| Formula | Symmetry | Theory | Result |
|---|---|---|---|
| Ag<sub>4</sub>FeIr<sub>3</sub>(SO<sub>4</sub>)<sub>8</sub> | No. 12 | HSE06 | calculated E<sub>g</sub> 1.69 eV |
| NbSbO<sub>5</sub> | No. 9 | r2SCAN+rVV10 | net spin moment 0.00 μB per atom |